Simulation summary

- olivine-type NaHoGeO₄: r2SCAN highest phonon frequency 859 cm-1, highest longitudinal phonon frequency at gamma 859 cm-1, mean phonon frequency 346 cm-1, Debye temperature of the mean phonon frequency 664 K, widest phonon gap 101 cm-1, zero point energy 64.4 meV/atom
- In₃AlN₄ (space group Cm), at 600 kelvin: r2SCAN cubic forces at classical thermal displacements percent of harmonic 23, four phonon percent of heat carrying phonons scattering 11, tunnelling percent of conductivity 1
- Ga₄CO₄ (space group Cmc2₁), at 300 kelvin: r2SCAN lattice thermal conductivity 19 W/(m K), isotopically pure lattice thermal conductivity 19 W/(m K), lattice thermal conductivity in 100 nm grains 7.8 W/(m K), lattice thermal diffusivity 8.5 mm²/s, isochoric heat capacity 2.23 MJ/(m³ K), heat capacity weighted anharmonic linewidth percent of frequency 0.79
- Sr₆MnIn(BO₃)₆ (space group P-1): r2SCAN+U isochoric specific heat at 298 K 0.516 J/(g K)
- YBi(PO₄)₂ (space group I-4m2), n-type carriers: HSE06 + SOC Seebeck coefficient at 300 K (doping 1e+18 per cm³) -607 μV/K, Seebeck coefficient at 300 K (doping 1e+19 per cm³) -410 μV/K, Seebeck coefficient at 300 K (doping 1e+20 per cm³) -222 μV/K, Seebeck coefficient at 300 K (doping 1e+21 per cm³) -96 μV/K
- LaMnO₄ (space group P2₁/c), at 300 kelvin: r2SCAN+U frequency below which heat is carried in 100 nm grains (50%) 58 cm-1, frequency below which heat is carried in 100 nm grains (90%) 225 cm-1
- Ta₂Sb₂S₇ (space group Imm2), at 300 kelvin: r2SCAN+rVV10 median free path (heat carriers) 52 nm, median speed (heat carriers) 2.1 km/s, median lifetime (heat carriers) 23 ps
- sodium yttrium sulfide (space group R-3m): r2SCAN energy above hull 0.0 meV/atom, cohesive energy 4.92 eV/atom, density 3.22 g/cm³
- AgMnV₂O₇ (space group C2): r2SCAN+U vibrational free energy (50 K) 68 meV/atom, vibrational free energy (100 K) 65 meV/atom, vibrational free energy (200 K) 53 meV/atom, vibrational free energy (298 K) 33 meV/atom, vibrational free energy (600 K) -62 meV/atom, vibrational free energy (1000 K) -243 meV/atom
- Na₃AgO₂ (space group Ibam), holes in the valence band: r2SCAN + SOC Seebeck coefficient at 900 K (doping 1e+18 per cm³) 699 μV/K, Seebeck coefficient at 900 K (doping 1e+19 per cm³) 501 μV/K, Seebeck coefficient at 900 K (doping 1e+20 per cm³) 307 μV/K, Seebeck coefficient at 900 K (doping 1e+21 per cm³) 135 μV/K
- Y₃(BO₃)S₃ (space group P-1): r2SCAN rms displacement at 298 K (Y, a) 0.075 Å, rms displacement at 298 K (Y, b) 0.077 Å, rms displacement at 298 K (Y, c) 0.079 Å, rms displacement at 298 K (B, a) 0.080 Å, rms displacement at 298 K (B, b) 0.076 Å, rms displacement at 298 K (B, c) 0.078 Å
- WMoSe₃S (space group P-6m2): r2SCAN and r2SCAN+rVV10 refractive indices for light polarised (across c) 3.869, refractive indices for light polarised (along c) 2.506
- Ca₂V₃O₈ (space group C2/m): r2SCAN+U and HSE06 static dielectric constant 20.7
- CsNaTiO₃ (space group Cmcm), at 600 kelvin: r2SCAN frequency below which heat is carried in 100 nm grains (50%) 104 cm-1, frequency below which heat is carried in 100 nm grains (90%) 497 cm-1
- SrMgGe (space group P4/nmm), at 300 kelvin: r2SCAN median free path (heat carriers) 20 nm, median speed (heat carriers) 2.3 km/s, median lifetime (heat carriers) 8.9 ps
- KNiP₃O₉ (space group R3): r2SCAN+U formation energy -2.35 eV/atom
- Bi₃InO₇ (space group C222₁): r2SCAN + SOC (remark: The undoped crystal's own electrons and holes change the coefficient by 10 μV/K or more up to 10¹⁹ per cm³ at 300 K, up to 10²⁰ at 600 K and up to 10²¹ at 900 K, and the second set's often at heavier doping and lower temperature too. Those values, of which some even have their sign reversed, hang on the gap, and on giving electrons and holes the same relaxation time. r2SCAN usually makes a gap too narrow. HSE06 gives these bands a gap of 0.39 eV) undoped Seebeck coefficient (a, 300 K) -300 μV/K, undoped Seebeck coefficient (a, 600 K) -120 μV/K, undoped Seebeck coefficient (a, 900 K) -67 μV/K, undoped Seebeck coefficient (b, 300 K) -49 μV/K, undoped Seebeck coefficient (b, 600 K) -104 μV/K, undoped Seebeck coefficient (b, 900 K) -93 μV/K
- GdZnPO (space group R-3m), at 300 kelvin: r2SCAN lattice thermal conductivity within one 100 nm grain (a) 5.6 W/(m K), lattice thermal conductivity within one 100 nm grain (b) 5.6 W/(m K), lattice thermal conductivity within one 100 nm grain (c) 2.6 W/(m K)
- terbium tin oxide (space group Fd-3m): r2SCAN (remark: 4f levels left out) calculated least direct gap 3.61 eV, calculated band gap with spin-orbit coupling 3.60 eV, calculated least direct gap with spin-orbit coupling 3.60 eV
- MnSnSe₄ (space group P2/m): r2SCAN+rVV10 vibrational free energy (50 K) 27 meV/atom, vibrational free energy (100 K) 22 meV/atom, vibrational free energy (200 K) 1 meV/atom, vibrational free energy (298 K) -32 meV/atom, vibrational free energy (600 K) -175 meV/atom, vibrational free energy (1000 K) -426 meV/atom
- Ba2EuTaO6 (space group R-3): r2SCAN vibrational free energy (50 K) 49 meV/atom, vibrational free energy (100 K) 46 meV/atom, vibrational free energy (200 K) 30 meV/atom, vibrational free energy (298 K) 6 meV/atom, vibrational free energy (600 K) -108 meV/atom, vibrational free energy (1000 K) -316 meV/atom
- CdZn3Se4 (space group Amm2): r2SCAN powder d 20.1 pm/V, largest d with pump and harmonic polarised alike 29.1 pm/V, Miller ratio 0.123 pm/V
- Na₃LiZnTeO₆ (space group C2): r2SCAN mean phonon frequency (Na) 225 cm-1, mean phonon frequency (Li) 328 cm-1, mean phonon frequency (Zn) 174 cm-1, mean phonon frequency (Te) 255 cm-1, mean phonon frequency (O) 434 cm-1
- fluor-topaz (Al₂SiO₄F₂): r2SCAN rms displacement along one axis at 298 K (Al) 0.056 Å, rms displacement along one axis at 298 K (Si) 0.050 Å, rms displacement along one axis at 298 K (O) 0.062 Å, rms displacement along one axis at 298 K (F) 0.077 Å
- TeSe₂O₆ (space group P2₁/c), holes in the valence band: r2SCAN + SOC Seebeck coefficient at 300 K (doping 1e+18 per cm³) 521 μV/K, Seebeck coefficient at 300 K (doping 1e+19 per cm³) 325 μV/K, Seebeck coefficient at 300 K (doping 1e+20 per cm³) 150 μV/K, Seebeck coefficient at 300 K (doping 1e+21 per cm³) 34 μV/K
- silver metagermanate (space group P2₁2₁2₁): HSE06 + SOC undoped Seebeck coefficient (900 K) -617 μV/K
- Cs₂P₃ (space group Fmmm), n-type carriers: HSE06 + SOC Seebeck coefficient at 300 K (doping 1e+18 per cm³) -532 μV/K, Seebeck coefficient at 300 K (doping 1e+19 per cm³) -337 μV/K, Seebeck coefficient at 300 K (doping 1e+20 per cm³) -166 μV/K, Seebeck coefficient at 300 K (doping 1e+21 per cm³) -51 μV/K
- Li₂TaO₃ (space group Immm): r2SCAN calculated band gap 0.00 eV
- Ni₂Co(PO₄)₂ (space group P2₁), at 600 kelvin: r2SCAN+U lattice thermal conductivity within one 100 nm grain (a) 2.2 W/(m K), lattice thermal conductivity within one 100 nm grain (b) 3.2 W/(m K), lattice thermal conductivity within one 100 nm grain (c) 2.3 W/(m K)
- Pb₂AuI₇ (space group P-1): r2SCAN+rVV10 and r2SCAN strongest infrared line 45 cm-1, strongest infrared line's intensity 269 km/mol, total infrared intensity 893 km/mol, highest polar longitudinal frequency 186 cm-1
- Ca₆MoO₈ (space group I4/mmm): r2SCAN+U (remark: without LO-TO splitting) highest zone-center phonon frequency 601 cm-1
- AsSeI (space group P2₁/c), n-type carriers: r2SCAN + SOC Seebeck coefficient at 900 K (doping 1e+18 per cm³) -691 μV/K, Seebeck coefficient at 900 K (doping 1e+19 per cm³) -494 μV/K, Seebeck coefficient at 900 K (doping 1e+20 per cm³) -299 μV/K, Seebeck coefficient at 900 K (doping 1e+21 per cm³) -126 μV/K